Calculated properties

Within LC-ωPBE-D3(BJ)/SMD//B3LYP-D4, the aqueous cleavage of the Ti-N bond of Ti(NH2)3-NHTi(NH2)3 (a cluster model of a nitrogen-rich nitride of Ti) by OH⁻ (1 M etchant, +3 explicit H2O, hydrolytic cleavage) (remark: this method missed its lab check; the metal has fewer neighbors than in many solids, so may react far more easily than its film; the metal may hold too few waters; ωB97M-V's barriers on metals are below measured ones; forms with a further bridge, which can be much lower, were left out) is found to have a Gibbs energy barrier at 25 °C (largest rise from the reactants or any minimum reached first) of 28.4 kJ/mol and a log10 of the Eyring rate per bond in s⁻¹ (25 °C, 1 mol/L of etchant) of 7.8.
A Si atom (bonded to H and 3 N) of intact adsorbed SiH(NMe2)3 on Ru(0001), with a quarter layer of O in hcp hollows (2×2) (coverage 0.99 per nm²) was studied in r²SCAN ΔSCF on r²SCAN+rVV10 geometries (remark: its lab check passed, but had no case like this; at best metastable, as a reacted form is lower), where its core-level Si 2p3/2 binding energy (from the Fermi level, calibrated to one measured line) equals 101.40 eV.
The reaction Ru(EtCp)2 → C14H17Ru* + H* (by C-H scission, and then H2O leaves to the gas, taking the surface's OH with it; Ru(EtCp)2 = bis(ethylcyclopentadienyl)ruthenium) on Cu2O(100) model of the Cu native oxide, with 5.6 bridging OH sites per nm² (supercell area of 1.43 nm²) was studied in HSE06-D3(BJ)//r²SCAN+rVV10 (remark: not checked against measurements), where its reaction energy (from the separated reactants to the adsorbed products, with the surface annealed) equals -1.09 eV, its reaction energy (from the separated reactants to the separated products, with the surface annealed) equals -0.64 eV and its desorption energy of the gaseous product equals 0.45 eV.
Within DD-PBE0 on HSE06 geometries, the vacancy-fluorine pair (Va_Si–F_C) in 4H-SiC (4H, charge state -2, S = 1/2, hexagonal Si and quasi-cubic C sites, approximately C1 symmetry) is found to have a net spin on all the C atoms of 0.93 electrons, a net spin on all the F atoms of 0.01 electrons and a net spin on all the Si atoms of 0.06 electrons.
the gas-phase reaction BiH2(NEt2) → BiH + HNEt2 was studied in r²SCAN-D4//PBE0-D3(BJ) (remark: not checked against measurements; spin-orbit coupling is treated only roughly), where its reaction enthalpy at 298 K equals -27.8 kJ/mol.
A Ga atom (bonded to 4 O at 1.82 to 1.97 Å) in reduced-density amorphous InGaZnO4 (ρ = 4.75 g cm⁻³) (quenched, defect-free, sample ID 1) was studied in r²SCAN with semicore states (remark: such values missed their lab check; a learned potential made the glass), where its quadrupole coupling C_Q of ⁷¹Ga equals 20.5 MHz.
Within r²SCAN+rVV10 with HSE06 band edges, sulfur-site germanium (Ge_S) in CdI2-type HfS2 (under the most favourable growth conditions for the dopant, Δμ_Ge = 0 eV and Δμ_S = -1.72 eV relative to the elemental phases) (remark: not converged with the cell's size; not checked against measurements) is found to have a formation energy with Fermi level at valence band top (charge +4) of -1.69 eV and a formation energy with Fermi level at valence band top (charge +3) of -0.15 eV.
Within r2SCAN, nitrogen substituting for oxygen in amorphous indium gallium zinc oxide (In:Ga:Zn = 2:1:1) (charge +1, as N bonded to an O, with O bonded to Ga at 1.93 Å, In at 2.23 Å, and N bonded to Zn at 1.96 Å, Zn at 1.97 Å, In at 2.31 Å, In at 2.45 Å) (remark: a learned potential made the glass) is found to have a O-N bond length of 1.556 Å, a highest harmonic wavenumber of the defect's atoms, with the host held of 754 cm-1, a Bader charge of that O of -0.91 e and a Bader charge of that N of -0.92 e.
interstitial O in a stack of amorphous ZrO2 between TiN(001) electrodes with 5.2 more O per nm² (1.9 Å from the electrode's outer plane at interface 1, 8.6×10¹³ per cm²) was studied in PBEsol (remark: one site in one model; not checked against measurements), where its formation energy at the electrode's Fermi level (against O2 molecules) equals -1.02 eV.
An O atom (bonded to 1 In and 3 Zn at 1.94 to 2.26 Å) in amorphous In-Zn-O with In:Zn = 1:5 (quenched, defect-free, sample ID 2) was studied in LAK on r²SCAN geometries (remark: such values missed their lab check; a learned potential made the glass; the sign means little, as η is near 1), where its quadrupole coupling C_Q of ¹⁷O equals -2.50 MHz.
A surface F atom (bonded to 3 Mg, and to Al of the adsorbate; 0.2 Å above the adsorbate-free surface's top heavy atom) beside intact adsorbed AlCl3 on fluorinated MgO(111), with 13.1 bridging F per nm² (1.09 nm⁻² coverage) was studied in PBEsol ΔSCF on r²SCAN+rVV10 geometries (remark: its lab check passed, but had no case like this), where its core-level F 1s binding energy (from the vacuum level of the adsorbate-free surface, calibrated to one measured line) equals 692.88 eV.
Within r²SCAN+rVV10//rev-vdW-DF2, the reaction AlH(acac)* → Al(acac)* + H* on Ni(111) (acac: acetylacetonate) (remark: this method puts whole depositions too far uphill) is found to have a reaction energy (each species adsorbed separately) of -0.12 eV.
Hf in place of one Si atom 0.3 Å below the Ni/Si-terminated NiSi(111) surface (axes b < a < c) was studied in rev-vdW-DF2, where its height of Hf above the clean surface's top atoms equals -0.10 Å, its displacement of Hf from the lattice site equals 0.72 Å, its distance from Hf to the nearest Ni equals 2.46 Å, its distance from Hf to the nearest Si equals 2.74 Å, its Bader charge of Hf equals 1.40 e and its largest displacement of a host atom equals 0.26 Å.
Interstitial silicon (Si_i) in alpha-quartz SiO2 (charge state +3, total spin 1/2, approximate point group C1) was studied in r²SCAN on HSE06 geometries (remark: this charge is never the stable one), where its net spin on all the O atoms equals 0.35 electrons and its net spin on all the Si atoms equals 0.65 electrons.
Diffusion of interstitial tungsten in AlN (path: the lowest for long-range travel within one plane, charge +2) was studied in HSE06 (remark: the supercell may bias an open shell's anisotropy; not checked against measurements), where its slope of the migration barrier with tensile biaxial strain in the (001) plane equals -95 meV/%, its slope of the migration barrier with tensile strain under uniaxial stress along [100] (minimum over orientations) equals -96 meV/% and its slope of the migration barrier with tensile strain under uniaxial stress along [100] (maximum over orientations) equals 60 meV/%.
Within r²SCAN ΔSCF on r²SCAN+rVV10 geometries, a Hf atom (bonded to 4 O, and to N of the surface) of intact adsorbed Hf(OEt)4 on β-Si3N4(0001) with 6.0 NH2 and 6.0 NH per nm² (coverage 0.67 per nm²) (remark: its lab check passed, but had no case like this; its calibration, in a metal, may not carry over; less sure for a transition metal in a compound) is found to have a core-level Hf 4f7/2 binding energy (from the vacuum level of the adsorbate-free surface, calibrated to one measured line) of 20.10 eV.
Within r2SCAN, the vacancy-fluorine pair (Va_O–F_O) in baddeleyite-type HfO2 (3-fold Hf-coordinated O site (mean distance 2.08 Å) and 3-fold Hf-coordinated O site (mean distance 2.08 Å), total magnetic moment 0 μB for q = +3 and 1 μB for q = +2) (remark: the pair isn't bound at some charges; this method missed its lab check) is found to have a transition level above valence band (+3/+2) of 2.70 eV and a transition level below conduction band (+3/+2) of 1.88 eV.
A Zn atom (bonded to 3 O; to 4 O without the defect; 1.52 Å from the defect) at an O vacancy (charge 0; the missing O was bonded to 4 Zn; nearest metals Zn at 1.5 Å, Zn at 1.6 Å, Zn at 2.3 Å, Zn at 2.4 Å and Zn at 3.6 Å) in amorphous Ga-Zn-O with Ga:Zn = 1:5 was studied in r2SCAN (remark: not checked against measurements; a learned potential made the glass; with the core hole its sign may differ), where its initial-state Zn 1s binding-energy shift (relative to its element's mean in the defect-free film) equals 0.71 eV and its initial-state Zn 1s binding-energy shift (relative to the same atom without the defect) equals 0.69 eV.
The etch step Cl2(g) → Cl (on 1 Ga and 1 N) + Cl (on 1 Ga) (Cl2 breaking its Cl-Cl bond) on GaN (10-10) surface, no adsorbates (cell area 0.99 nm²) was studied in r²SCAN+rVV10 (remark: not checked against measurements; no saddle was found; the barrier from the intact adsorbed state is unknown), where its activation barrier (from the start of the path) equals 0.00 eV.
Within r²SCAN+rVV10, an inhibitor layer of pivalic acid (bound by tBuCOOH → C5H9O2* + ½ H2) on bare (100) face of TiN (grafting density 0.6 molecules/nm², 1.78 nm² simulation cell) (remark: its electronic state is in doubt) is found to have a mean length of the O-Ti bonds to the surface of 2.08 Å, a mean Bader charge of a molecule's largest adsorbed fragment of -0.75 e and a change in the cell's dipole moment from the uninhibited surface (positive if its positive end points outward) of -0.08 e Å.
Within rev-vdW-DF2//r²SCAN+rVV10, the ligand transfer O* + CF4 → O-CF3* + F*, which hands F to a top Al atom (originally bonded to 3 O) on clean α-Al2O3(0001) surface (cell area 1.37 nm²) (remark: not checked against measurements) is found to have an adsorption energy before reaction (negative if bound) of -0.31 eV and a reaction energy (from the separated reactants to the product, at the best site found) of -1.38 eV.
gaseous AuMe2(PMe3) (name: dimethyl(trimethylphosphine)gold) was studied in binary-encounter-Bethe (BEB) theory on Hartree-Fock orbitals with an ωB97M-V threshold (remark: not checked against measurements; Hartree-Fock's electronic state may differ from DFT's), where its peak total electron-impact ionization cross section equals 24.4 Å² and its electron energy at the peak of the ionization cross section equals 72 eV.
The molybdenum interstitial (Mo_i) in bixbyite In2O3 was studied in HSE06 (remark: this charge state isn't settled), where its distance from the Mo atom to its nearest neighbour, O (charge +6) equals 1.82 Å, its distance from the Mo atom to its nearest neighbour, O (charge +5) equals 1.83 Å, its distance from the Mo atom to its nearest neighbour, O (charge +4) equals 1.93 Å and its distance from the Mo atom to its nearest neighbour, O (charge +3) equals 2.09 Å.
interstitial O in amorphous Ga-Zn oxide (Ga:Zn = 1:1) (at a site where it rests at charge 0 as a peroxide ion, with O bonded to Ga at 1.98 Å, Zn at 2.15 Å, and O bonded to Ga at 1.92 Å, Zn at 1.98 Å, Zn at 2.15 Å) was studied in DD-PBE0 (remark: a learned potential made the glass; not checked against measurements, and a related check on crystals missed; a single hole may be bound too weakly; one site in one model), where its transition level below conduction band (0/-1) equals 1.25 eV, its transition level below conduction band (-1/-2) equals 2.45 eV, its transition level above valence band (0/-1) equals 2.98 eV and its transition level above valence band (-1/-2) equals 1.79 eV.
The cobalt interstitial (Co_i) in cubic SrTiO3 was studied in DD-RSH-CAM (remark: a lower state may be missing; this method missed its lab check on levels), where its emission width at 300 K (electron capture at charge +3) equals 0.90 eV.
Within unimolecular rate theory on CCSD(T)//PBE0-D3(BJ), gaseous HF (10 Pa in 100 Pa of N2) (remark: the same calculation in ωB97M-V missed its lab check on main-group rates) is found to have a log10 of an upper bound on the total one-step unimolecular decomposition rate in s⁻¹ (100 °C) of -71.6, a log10 of an upper bound on the total one-step unimolecular decomposition rate in s⁻¹ (200 °C) of -55.0, a log10 of an upper bound on the total one-step unimolecular decomposition rate in s⁻¹ (300 °C) of -44.2 and a log10 of an upper bound on the total one-step unimolecular decomposition rate in s⁻¹ (400 °C) of -36.7.
an isolated neutral V–Ni atom pair (lowest electronic state found, head-on collision, vs. center-of-mass energy) was studied in scalar-relativistic CCSD(T) (remark: not checked against measurements; less sure, as one determinant describes the pair poorly), where its distance of closest approach (at 1 eV) equals 1.597 Å.
Within B2GP-PLYP-D3(BJ)//ωB97X-D3(BJ), the gas-phase dissociative ionization e⁻ + SiCl(NMe2)3 → Si(NMe2)3⁺ + Cl + 2 e⁻ (remark: not checked against measurements) is found to have a thermochemical threshold energy at 0 K of 9.86 eV.
An O atom (bonded to 1 Ga and 3 Zn at 1.89 to 2.07 Å) in non-crystalline In–Ga–Zn oxide with [In]:[Ga]:[Zn] = 1:3:2 (quenched, defect-free, sample ID 4) was studied in LAK on r²SCAN geometries (remark: such values missed their lab check; a learned potential made the glass), where its quadrupole coupling C_Q of ¹⁷O equals -1.92 MHz.
Within r²SCAN-D4//ωB97X-D3(BJ), gaseous Rh(C4H6) (name: (butadiene)rhodium) (remark: not checked against measurements) is found to have a vertical ionization energy of 6.44 eV, an adiabatic ionization energy of 6.16 eV and a vertical electron affinity of 0.53 eV.
the homogeneous gas reaction in which RhCl3 oxidatively adds NH3 to afford RhH(NH2)Cl3 was studied in PBE0-D3(BJ) on a saddle from the learned potential OrbMol-v2 (remark: not checked against measurements; DFT didn't confirm this saddle; a ground state's spin is unsure), where its transition-state electronic energy relative to the separated reactants (singlet path) equals 108.4 kJ/mol.
Within transition-state theory on r²SCAN+rVV10, the reaction RuCp2 → Ru(C5H5)* + C5H5* (RuCp2 = bis(cyclopentadienyl)ruthenium) on clean (110) surface of tungsten (1.13 nm² supercell, gas pressure 10 Pa) (remark: this method missed its lab check on sticking probabilities; a higher saddle may lie on the way; crowded by its periodic images) is found to have a log10 of the reverse rate constant in s⁻¹ (250 °C) of -0.8 and a log10 of the reaction probability per collision (250 °C) of 0.0.